Simulation summary

DFT-PBEsol run on ordered Ta0.625Nb0.375C in R-3m finished: DOS near EF (about ±0.4 eV) = 0.331 states/eV per atom
TPSS run on HfTaO4 in I41/a (remark: doubtful) finished: DOS near EF (about ±0.4 eV) = 0.588 states/eV per atom
r²SCAN+rVV10 run on Cu3Sn4O12 in Im-3 finished: DOS near EF (about ±0.4 eV) = 0.228 states/eV per atom, electron spin polarization in an energy window around EF = 88.73 %, largest local magnetic moment (spin contribution) = 0.227 μ_B
BLYP run on In7AlN6Sb2 in Pm finished: DOS near EF (about ±0.4 eV) = 0.158 states/eV per atom
DFT-PBEsol run on SnSi2 in C2/m, +1% uniaxial strain along [001] finished: DOS near EF (about ±0.4 eV) = 0.163 states/eV per atom, elastic strain energy = 0.682 meV atom⁻¹, longitudinal stress in uniaxial tension (+) or compression (−) = 0.936 GPa
DFT-r2SCAN run on HfZr2TiN4 in Pmm2, Pmm2 order with 46% unlike pairs finished: DOS near EF (about ±0.4 eV) = 0.282 states/eV per atom
r²SCAN+rVV10 run on Nb2ZrMoO8 in Pmm2, +3% uniaxial strain along [010] (remark: doubtful) finished: DOS near EF (about ±0.4 eV) = 0.840 states/eV per atom
DFT-PBE run on Ti3V3Al2C4 in P3m1 finished: DOS near EF (about ±0.4 eV) = 0.456 states/eV per atom